{"formula": "TlHf2S4", "sg": "Pnma", "case": "(001) facet", "xc": "r2SCAN", "work function [eV]": 3.76}
{"formula": "Zr3Re5Os", "sg": "R-3", "xc": "r2SCAN", "volume [Å³ per atom]": 17.2}
{"formula": "Sr2CdWO6", "sg": "P21/c", "xc": "r2SCAN", "bulk modulus [GPa]": 137}
{"formula": "layered perovskite distrontium ruthenate", "xc": "r2SCAN", "remark": "the magnetic order is undecided", "magnetic moment [μB per atom]": 0.29}
{"formula": "MoSeCl", "sg": "F-43m", "xc": "r2SCAN", "magnetic moment [μB per atom]": 0.00}
{"formula": "La2Y2NiBi3S", "sg": "R3m", "case": "(01-18) facet", "xc": "the study of a molecule's splitting in DFT (r²SCAN, on a path from the gas that only a learned potential relaxed)", "remark": "on the Ni side of (01−18)", "barrier to splitting gaseous H2 in r2SCAN [eV]": 0}
{"formula": "NiPt6Zn2", "sg": "Amm2", "xc": "r2SCAN", "bulk modulus [GPa]": 229}
{"formula": "CsTi3Bi3", "sg": "C2/m", "xc": "r²SCAN+rVV10", "volume [Å³ per atom]": 27.9}
{"formula": "MnFe4Hg", "sg": "Cmcm", "xc": "r2SCAN", "volume [Å³ per atom]": 14.1}
{"formula": "ZnBeGeSiN4", "sg": "Pmc21", "xc": "HSEsol", "magnetic moment [μB per atom]": 0.00}
{"formula": "Ac2AgPO2", "sg": "R3m", "xc": "r2SCAN", "volume [Å³ per atom]": 21.0}
{"formula": "ordered Cd0.25Zn0.75O", "sg": "R3m", "xc": "r²SCAN+rVV10", "density [g/cm³]": 6.08, "energy above competing phases [meV/atom]": 44, "cohesive energy [eV/atom]": 3.73}
{"formula": "Sr4Ca3Cd4Sb4Te5", "sg": "R-3m", "xc": "r²SCAN+rVV10", "volume [Å³ per atom]": 32.2}
{"formula": "Li2In5As3Te4", "sg": "Cmc21", "xc": "HSE06", "calculated least direct gap [eV]": 1.09, "calculated band gap with spin-orbit coupling [eV]": 0.90}
{"formula": "Pd2IrTe3", "sg": "Pnma", "case": "(013) facet", "xc": "r2SCAN", "surface energy [J/m²]": 0.51}
{"formula": "MgInF3", "sg": "Pm-3m", "xc": "r2SCAN", "magnetic moment [μB per atom]": 0.00}
{"formula": "Mg2CdO3", "sg": "P-3m1", "xc": "r²SCAN+rVV10", "density [g/cm³]": 5.55, "energy above competing phases [meV/atom]": 55, "cohesive energy [eV/atom]": 4.65}
{"formula": "KBiZn2Se4", "sg": "P-3m1", "xc": "HSE06", "calculated band gap [eV]": 1.98}
{"formula": "MgCoAlO4", "sg": "P4122", "case": "(001) facet, without spin polarization", "xc": "r2SCAN", "surface energy [J/m²]": 1.52}
{"formula": "Cu7Ga8", "sg": "Pm-3m", "xc": "r2SCAN", "volume [Å³ per atom]": 14.0}
{"formula": "ZrCu", "sg": "Cmcm", "case": "(111) surface", "xc": "r2SCAN", "work function [eV]": 4.09}
{"formula": "BaPt", "sg": "P63/mmc", "xc": "r2SCAN", "bulk modulus [GPa]": 55}
{"formula": "Ta2MoO6", "sg": "P2/m", "xc": "r²SCAN+U", "largest atomic moment [μB]": 1.85, "magnetisation [T]": 0.00, "lead of parallel spins over the best other order [meV per magnetic atom]": -11.7}
{"formula": "TiFeOs2Al2", "sg": "Cmmm", "xc": "r2SCAN", "formation energy [eV per atom]": -0.47}
{"formula": "Na23AuSi12O36", "sg": "P1", "xc": "HSE06", "magnetic moment [μB per atom]": 0.00}
{"formula": "InHf4S8", "sg": "R-3m", "xc": "r2SCAN", "volume [Å³ per atom]": 23.9}
{"formula": "yttrium oxytungstate", "sg": "C2/c", "xc": "derived from HSE06, and from the study of self-trapping (r²SCAN, with the carrier's self-interaction removed), with any spin-orbit correction", "calculated band gap, with any spin-orbit shift, less the depth of the self-trapped electron's level [eV]": 2.40}
{"formula": "Zr2SbN2", "sg": "P-3m1", "xc": "r2SCAN", "bulk modulus [GPa]": 134}
{"formula": "Nb6Tc7Al", "sg": "R-3", "case": "(11-20) facet", "xc": "r2SCAN", "work function [eV]": 4.21}
{"formula": "CaIn2Se4", "sg": "R-3m", "xc": "HSE06+D3", "calculated least direct gap [eV]": 0.92, "density [g/cm³]": 4.95}
{"formula": "β-platinum(IV) oxide", "sg": "Pnnm", "xc": "HSE06", "calculated least direct gap [eV]": 2.19}
{"formula": "Ce2Mo3O12", "sg": "P-421m", "xc": "r2SCAN", "remark": "the magnetic order is undecided", "magnetic moment [μB per atom]": 0.12}